Calculated properties

When a neutral O interstitial in In7GaP4As4 (space group Pmm2) (32-atom cell, from the pure elements) is calculated with r2SCAN meta-GGA, the formation energy E<sub>f</sub> is -1.38 eV.